Calculated properties

crystal  space group  case  functional  work function [eV]
Li3YPt2  P-3m1  (01-12) surface  DFT (r2SCAN)  3.43
NiLaGeH  P4/nmm, No. 129  (102) facet, without spin polarization  DFT (r2SCAN)  3.51